Simulation summary

compound	symmetry	system	functional	result
orthorhombic C1 Sb3 Zr5	Pnma	-	DFT-r2SCAN	volume 28.0 Å³/atom
monoclinic Li4B4C4H	Cm	-	DFT-r2SCAN	formation energy -0.33 eV/atom
BaYZnFeO5	P4mm	-	DFT-HSE06	volume 12.9 Å³/atom
YAuGe	P63mc	(10-13) surface	DFT-r2SCAN	surface energy 1.25 J/m2
rhombohedral Cd1 O3 Pt1	R-3	-	DFT-HSE06	formation energy -0.74 eV/atom
Cd2ZnTe3	Cc	(101) surface	r²SCAN+rVV10	surface energy 0.39 J/m2
Ba3ZnOs2O9	P-3m1	-	DFT-r2SCAN	bulk modulus 157 GPa
tetragonal B1 N1 O1 Pd1 Sr2	P4/nmm	-	r²SCAN+rVV10	density 5.73 g/cm³; cohesive energy 5.39 eV/atom; states at Fermi level 0.04 per eV per atom